| Crystal | Space group | Case | Method | Work function [eV] |
|---|---|---|---|---|
| D019 MoIr3 (10-10) | - | 4.7 Å film | HSE06 | 4.93 |
| HfTa2N (100) | P4/nmm, #129 | 4.9 Å film | PBEsol | 3.62 |
| Ti6Bi2N | - | (0001) film, about 14 Å thick (on the ordered crystal's own axes), with Sc for the outermost Bi | BEEF-vdW | 4.30 |
| Ag7Al (100) | I4/mmm, #139 | 8.1 Å film | HSEsol | 4.41 |
| WRhPt (100) | I4mm, #107 | 6.9 Å film | MS-PBEl | 4.58 |
| V2Ir3Zn (101) | P4/mmm, #123 | 10.7 Å film | r2SCAN | 4.36 |
| Ca2Au2Al (100) | C2/c, #15 | 14.8 Å film | HSE06 | 2.67 |
| Ti3Cu2Al4 (010) | C2/m, #12 | 4.2 Å film | AM05 | 4.19 |